Calculated properties

When Ti5Si (space group P-62m) (at 5 GPa) is calculated with PET-MAD-S 1.6 (machine-learned potential), the enthalpy difference with respect to the R32 structure is 41.22 meV atom⁻¹.